- diamond (carbon), Ag<sub>i</sub>, ground-state configuration along the migration path: DFT-PBEsol (remark: the same calculation in r2SCAN missed its lab check) lowest principal value of the defect elastic dipole, q = +1, Fermi energy at the valence-band maximum (expansion positive) 44.1 eV, median eigenvalue of P<sub>ij</sub> for q = +1 and E<sub>F</sub> = E<sub>v</sub> (positive = lattice expansion) 56.5 eV, most positive principal value of the elastic dipole tensor for charge state +1, Fermi level pinned at the VBM (positive for an expansive defect) 99.0 eV
- zinc blende ZnS [F-43m, no. 216], v<sub>Zn</sub>–v<sub>Zn</sub> pair, ground-state structure at each charge state q: DD-r2SCAN (remark: the pair may not be bound; not checked against measurements) lowest principal value of the defect elastic dipole, q = -3, Fermi energy at the valence-band maximum (expansion positive) -8.3 eV, median eigenvalue of P<sub>ij</sub> for q = -3 and E<sub>F</sub> = E<sub>v</sub> (positive = lattice expansion) -6.2 eV, most positive principal value of the elastic dipole tensor for charge state -3, Fermi level pinned at the VBM (positive for an expansive defect) -5.1 eV
- α-aluminum(III) oxide [R-3c, no. 167], Ge<sub>i</sub>, ground-state configuration along the migration path: DFT-PBEsol (remark: not checked against measurements) lowest eigenvalue of the elastic dipole tensor in charge state 0 (positive for lattice expansion) 43.5 eV, median of the three elastic dipole tensor eigenvalues for the defect with charge 0 (positive when the crystal tends to expand) 43.5 eV, maximum eigenvalue of the elastic dipole tensor P<sub>ij</sub> for q = 0 (positive = expansive) 50.1 eV
- monoclinic ZrO2 [P21/c], Se on O's site, in its lowest form at each charge: DFT-HSE06 (remark: not checked against measurements) lowest principal value of the defect elastic dipole, q = +2, Fermi energy at the valence-band maximum (expansion positive) 12.7 eV, median eigenvalue of P<sub>ij</sub> for q = +2 and E<sub>F</sub> = E<sub>v</sub> (positive = lattice expansion) 15.6 eV, most positive principal value of the elastic dipole tensor for charge state +2, Fermi level pinned at the VBM (positive for an expansive defect) 17.3 eV